Calculated properties

formula; system; method; remark; result
InGaZnO4 in a low-density amorphous state at 5.53 g/cm³; "O atom (bonded to 2 Ga; 2.83 Å from the defect) at interstitial H (charge -1; as H on metal; nearest metals Ga at 1.5 Å, Ga at 2.5 Å, Ga at 2.6 Å, Zn at 3.2 Å and Ga at 3.4 Å)"; r2SCAN meta-GGA; "not checked against measurements; a learned potential made the glass; usually not the lowest form at this charge; includes a lasting rearrangement of the glass; without the cell's charged background, about 0.2 eV higher per unit of positive charge; with the core hole its sign may differ"; "initial-state O 1s binding energy relative to the average for oxygen in the defect-free film -1.08 eV; initial-state contribution to the O 1s binding energy shift, referenced to the same atom with no defect present -0.14 eV"
amorphous In-Ga-Zn-O (In:Ga:Zn = 1:1:2); "O atom (bonded to 2 In and 1 Ga; 2.84 Å from the defect) at an O vacancy holding one H (charge +1; as H on metal; the missing O was bonded to 3 In and 1 Zn; nearest metals Zn at 1.9 Å, In at 2.2 Å, In at 2.3 Å, In at 2.7 Å and Zn at 3.6 Å)"; r2SCAN meta-GGA; "not checked against measurements; a learned potential made the glass; includes a lasting rearrangement of the glass; without the cell's charged background, about 0.2 eV higher per unit of positive charge; with the core hole its sign may differ"; "initial-state O 1s binding energy relative to the average for oxygen in the defect-free film 0.17 eV; initial-state contribution to the O 1s binding energy shift, referenced to the same atom with no defect present -0.12 eV"
amorphous In-Ga oxide (In:Ga = 1:1); "O atom (bonded to 3 In and 1 Ga; 3.37 Å from the defect) at interstitial H (charge +1; as a hydroxyl; nearest metals Ga at 2.4 Å, In at 2.7 Å, Ga at 2.8 Å, In at 2.9 Å and In at 3.1 Å)"; r2SCAN meta-GGA; "not checked against measurements; a learned potential made the glass; includes a lasting rearrangement of the glass; without the cell's charged background, about 0.2 eV higher per unit of positive charge; with the core hole its sign may differ"; "initial-state O 1s binding energy relative to the average for oxygen in the defect-free film 0.83 eV; initial-state contribution to the O 1s binding energy shift, referenced to the same atom with no defect present 0.60 eV"
amorphous In-Ga-Zn-O (In:Ga:Zn = 3:1:2); "O atom (bonded to 1 In, 1 Ga and 2 Zn; 3.56 Å from the defect) at interstitial H (charge -1; as a hydroxyl; nearest metals Ga at 2.4 Å, In at 2.6 Å, Zn at 2.7 Å, In at 2.7 Å and In at 2.9 Å)"; r2SCAN meta-GGA; "not checked against measurements; a learned potential made the glass; metals trap two of the electrons, and in HSE06 such forms are almost never as stable as charge +1; includes a lasting rearrangement of the glass; without the cell's charged background, about 0.2 eV higher per unit of positive charge; with the core hole its sign may differ"; "initial-state O 1s binding energy relative to the average for oxygen in the defect-free film 0.19 eV; initial-state contribution to the O 1s binding energy shift, referenced to the same atom with no defect present 0.07 eV"
amorphous In-Ga-Zn oxide (In:Ga:Zn = 5:1:3); "O atom (bonded to 2 Ga and 1 Zn; 2.69 Å from the defect) at interstitial H (charge -1; as H on metal; nearest metals In at 1.8 Å, Ga at 2.0 Å, Ga at 2.6 Å, Zn at 2.8 Å and In at 3.4 Å)"; r2SCAN meta-GGA; "not checked against measurements; a learned potential made the glass; usually not the lowest form at this charge; without the cell's charged background, about 0.2 eV higher per unit of positive charge; with the core hole its sign may differ"; "initial-state O 1s binding energy relative to the average for oxygen in the defect-free film -0.23 eV; initial-state contribution to the O 1s binding energy shift, referenced to the same atom with no defect present -0.12 eV"
amorphous In-Ga-Zn oxide (In:Ga:Zn = 4:2:3); O atom (neighbours Ga at 1.86 Å (which has 4 O), Ga at 1.88 Å (5 O), Zn at 2.04 Å (5 O), Ga at 2.31 Å (5 O)), defect-free, quenched sample 6; r2SCAN meta-GGA; "not checked against measurements; a learned potential made the glass"; initial-state O 1s binding energy relative to the average for oxygen in the defect-free film 0.23 eV
amorphous Ga-Zn oxide (Ga:Zn = 1:1); "O atom (bonded to 1 Ga and 3 Zn; 3.88 Å from the defect) at interstitial H (charge -1; as H on metal; nearest metals Zn at 1.6 Å, Zn at 1.9 Å, Ga at 2.2 Å, Ga at 3.0 Å and Ga at 3.1 Å)"; r2SCAN meta-GGA; "not checked against measurements; a learned potential made the glass; usually not the lowest form at this charge; without the cell's charged background, about 0.2 eV higher per unit of positive charge; with the core hole its sign may differ"; "initial-state O 1s binding energy relative to the average for oxygen in the defect-free film -0.10 eV; initial-state contribution to the O 1s binding energy shift, referenced to the same atom with no defect present -0.16 eV"
amorphous In-Ga-Zn oxide (In:Ga:Zn = 1:1:4); "O atom (bonded to 1 Ga and 2 Zn; 2.30 Å from the defect) at an O vacancy (charge +2; the missing O was bonded to 1 In and 3 Zn; nearest metals In at 1.6 Å, Zn at 2.5 Å, Zn at 2.5 Å, Zn at 2.7 Å and Ga at 3.0 Å)"; r2SCAN meta-GGA; "not checked against measurements; a learned potential made the glass; without the cell's charged background, about 0.2 eV higher per unit of positive charge; with the core hole its sign may differ"; "initial-state O 1s binding energy relative to the average for oxygen in the defect-free film -0.08 eV; initial-state contribution to the O 1s binding energy shift, referenced to the same atom with no defect present 0.39 eV"
amorphous In-Zn oxide (In:Zn = 1:1); "O atom (bonded to 3 In and 1 Zn; 2.62 Å from the defect) at interstitial H (charge -1; as H on metal; nearest metals Zn at 1.6 Å, Zn at 1.8 Å, In at 2.6 Å, In at 2.8 Å and Zn at 3.2 Å)"; r2SCAN meta-GGA; "not checked against measurements; a learned potential made the glass; usually not the lowest form at this charge; includes a lasting rearrangement of the glass; without the cell's charged background, about 0.2 eV higher per unit of positive charge; with the core hole its sign may differ"; "initial-state O 1s binding energy relative to the average for oxygen in the defect-free film 0.07 eV; initial-state contribution to the O 1s binding energy shift, referenced to the same atom with no defect present 0.07 eV"
amorphous In-Zn mixed oxide with a molar In-to-Zn ratio of 1:3; "O atom (bonded to 2 In and 2 Zn; 3.69 Å from the defect) at interstitial H (charge +1; as a hydroxyl; nearest metals Zn at 2.4 Å, Zn at 2.4 Å, Zn at 2.5 Å, Zn at 2.9 Å and Zn at 2.9 Å)"; r2SCAN meta-GGA; "not checked against measurements; a learned potential made the glass; without the cell's charged background, about 0.2 eV higher per unit of positive charge; with the core hole its sign may differ"; "initial-state O 1s binding energy relative to the average for oxygen in the defect-free film 0.27 eV; initial-state contribution to the O 1s binding energy shift, referenced to the same atom with no defect present 0.16 eV"
amorphous In-Ga-Zn-O (In:Ga:Zn = 2:1:1); "O atom (bonded to 1 In, 1 Ga and 2 Zn; 3.00 Å from the defect) at an O vacancy (charge 0; the missing O was bonded to 1 Ga and 2 Zn; nearest metals Ga at 1.6 Å, Zn at 1.6 Å, Zn at 2.8 Å, Zn at 3.0 Å and Zn at 3.3 Å)"; r2SCAN meta-GGA; "not checked against measurements; a learned potential made the glass; with the core hole its sign may differ"; "initial-state O 1s binding energy relative to the average for oxygen in the defect-free film 0.20 eV; initial-state contribution to the O 1s binding energy shift, referenced to the same atom with no defect present -0.14 eV"
amorphous In-Ga-Zn-O (In:Ga:Zn = 5:1:6); "O atom (bonded to 4 Zn; 3.46 Å from the defect) at an O vacancy (charge +2; the missing O was bonded to 2 In and 1 Zn; nearest metals Zn at 2.1 Å, In at 2.4 Å, In at 2.4 Å, Zn at 3.0 Å and In at 3.3 Å)"; r2SCAN meta-GGA; "not checked against measurements; a learned potential made the glass; includes a lasting rearrangement of the glass; without the cell's charged background, about 0.2 eV higher per unit of positive charge; with the core hole its sign may differ"; "initial-state O 1s binding energy relative to the average for oxygen in the defect-free film -0.17 eV; initial-state contribution to the O 1s binding energy shift, referenced to the same atom with no defect present -0.04 eV"